DFT results

bare Cu(111), reaction Ta(NMe2)5 → C10H29N5Ta* + H* (by C-H scission; Ta(NMe2)5 = pentakis(dimethylamido)tantalum) at a full inhibitor layer of aniline (bound by aniline → C6H6N* + ½ H2; 5.4 per nm²), less one molecule per cell,, 1.48 nm² cell, gas at 10 Pa; transition-state theory on rev-vdW-DF2//r2SCAN+rVV10 (remark: not checked against measurements; from a constrained structure, not a true saddle; with estimated vibrations); log10 of the rate constant from the adsorbed state in s⁻¹ at 250 °C -21.0
bare copper (111) vs. F-terminated amorphous HfO2 (6.7 F per nm²), initial uptake of HfCl4 with no inhibitor, precursor partial pressure 10 Pa; transition-state theory on r2SCAN+rVV10 (no better than guessing on published processes) (remark: this method missed its lab check on sticking probabilities; first steps on ideal surfaces, not a film's selectivity; one patch of a glass that a learned potential made; the limits are for a further step that takes 1 s or no time; the slab has a lower form; this approach missed its lab check on selectivity; uptake on fluorinated HfO2 may be too high); lower limit of the decadic logarithm of the Cu(111)/fluorinated HfO2 uptake rate ratio at 150 °C -3.0; lower limit of the decadic logarithm of the Cu(111)/fluorinated HfO2 uptake rate ratio at 250 °C -5.5; lower limit of the decadic logarithm of the Cu(111)/fluorinated HfO2 uptake rate ratio at 350 °C -7.2; upper limit of the common logarithm of the uptake rate on Cu(111) relative to fluorine-terminated HfO2 at 150 °C 0.0; upper limit of the common logarithm of the uptake rate on Cu(111) relative to fluorine-terminated HfO2 at 250 °C 0.0; upper limit of the common logarithm of the uptake rate on Cu(111) relative to fluorine-terminated HfO2 at 350 °C 2.5
β-Si3N4(0001) terminated with 6.0 Cl/nm² and 6.0 NH/nm², reaction MoCl5 → MoCl4(Cl)* + Cl* (in which the surface's Si-Cl bond parts, with what it took from the surface in brackets), 1.50 nm² supercell, gas pressure 10 Pa; transition-state theory on r2SCAN+rVV10 (remark: this method missed its lab check on sticking probabilities); Arrhenius activation energy of the reaction from the adsorbed state at 250 °C 1.82 eV; log10(A / s⁻¹) for the reaction from the adsorbed state at 250 °C 11.8; log10 of the rate constant from the adsorbed state in s⁻¹ at 250 °C -5.8; log10(k_rev/s⁻¹) at 250 °C -5.5; log10 of the reactive sticking probability at 250 °C -19.8
bare W(110), MoCl5 adsorbed on a full inhibitor layer of 1,2-ethanedithiol (bound by ethanedithiol → C2H5S2* + ½ H2; 3.4 per nm²), less one molecule per cell,, 1.48 nm² cell; rev-vdW-DF2//r2SCAN+rVV10 (remark: not checked against measurements; the inhibitors move aside, over an unknown barrier); adsorption energy for molecular (undissociated) adsorption, negative if favourable -5.22 eV
amorphous HfO2 with 6.7 OH/nm², reaction O-H* + LaCp3 → O-La(C5H5)2* + CpH (LaCp3 = tris(cyclopentadienyl)lanthanum) at a full inhibitor layer of (dimethylamino)trimethylsilane (bound by SiMe3(NMe2) + H* → SiC3H9* + C2H7N; 2.5 per nm²), 1.19 nm² supercell, gas pressure 10 Pa; transition-state theory on HSE06-D3(BJ)//r2SCAN+rVV10 (remark: not checked against measurements; one patch of a glass that a learned potential made; with estimated vibrations); log10 of the net turnover frequency in s⁻¹ at 150 °C, neglecting competing reactions -14.1; log10 of the net turnover frequency in s⁻¹ at 250 °C, neglecting competing reactions -11.6; log10 of the net turnover frequency in s⁻¹ at 350 °C, neglecting competing reactions -10.1
a-Al2O3 (7.2 OH/nm²) bearing O-Ru(EtCp)* formed by O-H* + Ru(EtCp)(NC4H4) → O-Ru(EtCp)* + C4H4NH, reaction Ru(EtCp)* + H2 → RuH(EtCp)* + H* (with that H on an atom that held the fragment), 1.11 nm² supercell, gas pressure 10 Pa; transition-state theory on ωB97M-V//r2SCAN+rVV10 (remark: not checked against measurements; one patch of a glass that a learned potential made; the precursor's own reaction is doubtful; the reference surface relaxed to a lower form; the slab has a lower form); Arrhenius activation energy of the reaction from the adsorbed state at 250 °C 1.17 eV; log10 of the rate constant from the adsorbed state in s⁻¹ at 250 °C 1.8; log10(k_rev/s⁻¹) at 250 °C 12.3; base-10 logarithm of the per-site forward rate in s⁻¹ at 250 °C, assuming no reverse reaction -6.5
Mo(110) surface covered by half a monolayer of oxygen on triply coordinated sites in a (2×1) pattern, reaction MoO2Cl2 → MoOCl2* + O*, 1.12 nm² supercell, gas pressure 10 Pa; transition-state theory on optB88-vdW//r2SCAN+rVV10 (remark: r2SCAN+rVV10 missed its lab check on sticking probabilities; a bond of the adsorbed molecule is much longer than in the gas; a higher saddle may lie on the way; the product can fall back, so it assumes a further step that takes 1 s; with estimated vibrations); log10 of the net turnover frequency in s⁻¹ at 150 °C, neglecting competing reactions 1.3; log10 of the net turnover frequency in s⁻¹ at 250 °C, neglecting competing reactions 1.1; log10 of the net turnover frequency in s⁻¹ at 350 °C, neglecting competing reactions 1.0; log10 of the net turnover frequency in s⁻¹ at 450 °C, neglecting competing reactions 0.8
Si(100)-(2×1), with one NH2 and one H on each dimer, and every NH2 on the same side of the row, bis(ethylcyclopentadienyl)ruthenium adsorbed on a full inhibitor layer of butanethiol (bound by BuSH + NH2* → C4H9S* + NH3; 3.4 per nm²), less one molecule per cell,, 1.18 nm² cell; transition-state theory on rev-vdW-DF2//r2SCAN+rVV10 (remark: not checked against measurements; crowded by its periodic images; with estimated vibrations); Arrhenius activation energy E_a,des for desorption of the intact molecule, T = 250 °C 0.95 eV; lg(k_des/s⁻¹), molecular desorption, T = 150 °C 6.9; lg(k_des/s⁻¹), molecular desorption, T = 250 °C 9.1; lg(k_des/s⁻¹), molecular desorption, T = 350 °C 10.6